Computed values

additional NH on Ru(0001) already covered with 5.9 NH/nm², A = 1.02 nm²
functional: rev-vdW-DF2
shortest bond from adsorbate N to surface Ru: 2.02 Å
N-H bond length within the adsorbate: 1.02 Å